With r2SCAN on r2SCAN+rVV10 geometries, we obtain for a surface Hf atom (bonded to 5 O and N, and to Cl of the adsorbate; 1.3 Å below the adsorbate-free surface's top heavy atom; one of 2 alike) beside intact adsorbed HfCl4 on aminated m-HfO2(001) with 3.8 bridging NH2/nm² and 3.8 bridging OH/nm² (adsorbate coverage of 0.95 per nm²) (remark: the surface is metastable, as it has a lower form) a Q_Bader of Hf (ground state) of 2.59 e, a final-state Bader charge of Hf, including the core-hole charge of 2.72 e and an initial-state ΔBE(Hf 4f7/2) range across like atoms (max − min) of 0.35 eV.